Computed values

At the level of a mean-field microkinetic model on r2SCAN+rVV10//rev-vdW-DF2 (worse than guessing on published processes), thermal ALD of TiSi2 on Si-terminated C49-TiSi2(021) (axes a < c < b) from Ti(CH3CH(CH3)O)4, then SiHCl3, then H2 (doses: 10 Pa for 2 s then 100 Pa for 10 s then 100 Pa for 10 s, with 5 s purges) (remark: this model missed its lab check; growth from the precursor alone may be false; the model has no sink for the precursor's carbon, so any that stays limits growth; some by-products' volatility is assumed; no growth of TiSi2, with solid SiC favoured; that may be false, as this functional puts deposition too far uphill; the precursor alone deposits more if its residues can form a compound) shows a net growth per cycle (GPC) of Si at 400 °C of -0.12 atoms/nm² and a net growth per cycle (GPC) of Ti at 400 °C of -0.060 atoms/nm².